DFT results

## aqueous-phase [VO(OH)3], singlet, tetrahedral structure
B3LYP-D4/C-PCM with no outer waters results
bond distance between vanadium and the oxo oxygen: 1.574 angstrom
V–O distance to the hydroxido ligand: 1.775 angstrom

## aqueous [VO(OH)2(H2O)2], trigonal bipyramidal, doublet
B3LYP-D4/C-PCM with no outer waters results
bond distance between vanadium and the oxo oxygen: 1.614 angstrom
V–O distance to the hydroxido ligand: 1.878 angstrom
V–OH2 bond length: 2.105 angstrom